First-principles data

- V_In near the Al₂O₃/In-terminated InP(001) interface, 9.4 Å into the InP from interface 2, the lower cation-terminated (001) face of InP against Al2O3, at a site bonded to 4 P: HISS (remark: one site in one model; a metastable level in HSE06; the defect moves or rebonds away from this site; the same calculation in HSE06 missed its lab check) +1/0 trap level above the InP valence band edge 1.47 eV, 0/-1 trap level above the InP valence band edge 1.56 eV, -1/-2 trap level above the InP valence band edge 0.71 eV